Simulation summary

r2SCAN+SOC gives Al3GaAsSb3(11-20) surface (space group P3m1) (4.3 Å film) (remark: doubtful: it includes the strain energy of another functional's geometry) a surface energy γ of 0.48 J m⁻².
HSE gives Pd4Zr3As4 (space group I-42m) a cell volume per atom of 20.1 Å^3/atom.
HSE gives Al6MnSi2 (space group P-62m) a mean density of states in a window of roughly ±0.2 eV centred on EF of 0.225 states/eV per atom.
GGA-PBEsol gives RhAsP(001) surface (space group P2_1/c) (5.5 Å film) a theoretical energy gap of 0.00 eV.
HSE predicts that a neutral O interstitial in NiGaSn (space group F-43m) (24-atom cell, from the pure elements) (remark: doubtful: it includes the strain energy of another functional's geometry) has an energy of formation of 1.96 eV.
DFT-LDA gives Zr3MgN (space group Pm-3m) a mean density of states in a window of roughly ±0.4 eV centred on EF of 0.577 states/eV per atom.
TM gives PbSnLi4S4Se2 (space group Cm) an electron effective mass m* of 0.73 m_0.
GGA-PBEsol gives Al2Ga2NP3 (space group R3m) a cell volume per atom of 17.6 Å^3/atom.
GGA-PBEsol predicts that a neutral vacancy on the sulfur sublattice in ZrPS (space group C2/m) (30-atom cell, from the pure elements) has an energy of formation of 2.77 eV.
GGA-PBEsol gives a (110) film of VRu (about 8 Å thick, with Fe for the outermost Ru) (remark: doubtful) a mean density of states in a window of roughly ±0.2 eV centred on EF of 1.033 states/eV per atom, a spin polarisation in the vicinity of the Fermi level of 21.68 % and a maximum local spin moment of 1.033 μ_B.
GGA-PBEsol gives a neutral Y-on-Pt antisite (next to 3 Ga, 1 Pd, 3 Pt and 4 Y) in Y2Pt3PdGa2 (space group P3m1) (32-atom cell, from the pure elements) an energy of formation of 2.26 eV.
GGA-PBEsol gives the (110) surface of LaY2Cu (space group P4/mmm) (9.9 Å film) a surface energy γ of 0.96 J m⁻².
MACE-MPA-0 (machine-learned potential) gives CoFe6(11-20) surface (space group R-3) (5.2 Å film) a surface energy γ of 2.70 J m⁻².
r²SCAN predicts that Ti5Te4 (space group I4/m) has a mean density of states in a window of roughly ±0.2 eV centred on EF of 0.724 states/eV per atom.
GGA-PBEsol predicts that Al4AgCuCo2 (space group C222) has a mean density of states in a window of roughly ±0.4 eV centred on EF of 0.171 states/eV per atom, a Voigt–Reuss–Hill shear modulus of 78.94 GPa, a Hill Young's modulus EH of 202.2 GPa, a highest phonon frequency at q = 0 for the cell used in the calculation of 482.0 cm⁻¹, an alloy formation enthalpy from the Cmme parent compounds CoCuAl2 and CoAgAl2 of 9.987 meV/atom and a VRH Poisson's ratio of 0.281.
HSE predicts that LaCa4 (space group R-3m) has a theoretical energy gap of 0.00 eV.
GGA-PBEsol predicts that AlFeMn2 (space group Fm-3m) (remark: not the ground state) has a cell length a of 5.788 Å, a crystallographic density Dx of 6.603 g/cm³, a mean distance to the closest neighbouring atom of 2.506 Å and a mean separation ⟨d⟩ between iron and its 8 closest neighbors of 2.506 Å.
r²SCAN predicts that neutral interstitial oxygen in Pt2RuTa (space group P4/mmm) (32-atom cell, from the pure elements) has an energy of formation of 0.64 eV.
HSE06+D3(BJ) predicts that a freestanding sheet of ordered W0.4Mo0.6Se2 (space group Cm) (2 layers) (remark: doubtful) has an ionization potential of 5.44 eV.
HSE gives a neutral vacancy on the carbon sublattice (next to 6 Ti) in Ti3TaC4 (space group Pm-3m) (32-atom cell, from the pure elements) (remark: doubtful: it includes the strain energy of another functional's geometry) an energy of formation of 0.72 eV.
GGA-PBEsol gives Ga7Zr3(110) surface (space group C2/m) (7.7 Å film) a surface energy γ of 1.54 J m⁻².
GGA-PBEsol gives La7Sr(100) surface (space group Immm) (7.4 Å film) an E_vac − EF of 2.82 eV.
BEEF-vdW predicts that Zn3Cu2(100) surface (space group Fdd2) (8.7 Å film) has an E_vac − EF of 4.70 eV.
GGA-PBEsol gives a neutral strontium self-interstitial in Zn2SrK2S4 (space group C2/m) (27-atom cell) a theoretical maximum gap around the Fermi energy of 1.212 eV and a theoretical gap between the highest occupied and lowest unoccupied levels of 1.212 eV.